DFT results

At the HSE06+SOC level, mobile electrons in ScCuTe2 (R3m) shows a 900 K Seebeck coefficient when doped to 1e+18 carriers per cubic centimeter of 31 μV K⁻¹, a 900 K Seebeck coefficient when doped to 1e+19 carriers per cubic centimeter of -153 μV K⁻¹, a 900 K Seebeck coefficient when doped to 1e+20 carriers per cubic centimeter of -302 μV K⁻¹ and a 900 K Seebeck coefficient when doped to 1e+21 carriers per cubic centimeter of -135 μV K⁻¹.
At the HSE06+SOC level, mobile electrons in Y2VO8P (I-4m2) shows a 900 K Seebeck coefficient when doped to 1e+18 carriers per cubic centimeter of -710 μV K⁻¹, a 900 K Seebeck coefficient when doped to 1e+19 carriers per cubic centimeter of -512 μV K⁻¹, a 900 K Seebeck coefficient when doped to 1e+20 carriers per cubic centimeter of -315 μV K⁻¹ and a 900 K Seebeck coefficient when doped to 1e+21 carriers per cubic centimeter of -133 μV K⁻¹.
According to HSE06+SOC, p-type transport in Bi2O3 (P2_1/c) has a 900 K Seebeck coefficient when doped to 1e+18 carriers per cubic centimeter of 726 μV K⁻¹, a 900 K Seebeck coefficient when doped to 1e+19 carriers per cubic centimeter of 527 μV K⁻¹, a 900 K Seebeck coefficient when doped to 1e+20 carriers per cubic centimeter of 329 μV K⁻¹ and a 900 K Seebeck coefficient when doped to 1e+21 carriers per cubic centimeter of 132 μV K⁻¹.
At the r2SCAN+SOC level, p-type transport in antiperovskite AlSm3C (remark: The undoped crystal's own electrons and holes change the coefficient by 10 μV/K or more up to 10²⁰ per cm³ at 300 K, up to 10²¹ at 600 K and up to 10²¹ at 900 K, and the second set's often at heavier doping and lower temperature too. Those values hang on the overlap, and on giving electrons and holes the same relaxation time. r2SCAN can close a real gap) shows a 900 K Seebeck coefficient when doped to 1e+18 carriers per cubic centimeter of 17 μV K⁻¹, a 900 K Seebeck coefficient when doped to 1e+19 carriers per cubic centimeter of 17 μV K⁻¹, a 900 K Seebeck coefficient when doped to 1e+20 carriers per cubic centimeter of 24 μV K⁻¹ and a 900 K Seebeck coefficient when doped to 1e+21 carriers per cubic centimeter of 76 μV K⁻¹.